First-principles data

KTlCu4Nb2S8 [Pm] / SevenNet-0 (machine-learned potential) (remark: doubtful: the cell and its end members may not have kept one structure) / enthalpy of mixing ΔH_mix from the Ama2 end members KCu2NbS4 and TlCu2NbS4: -0.283 meV atom⁻¹